Computed values

We ran HISS on SrAuAs (P63/mmc) and found that its volume per atom is 24.5 Å³ per atom. When In4GaP5 (I-4, no. 82) is calculated with HSE06 hybrid DFT, the volume per atom is 24.5 Å³ per atom.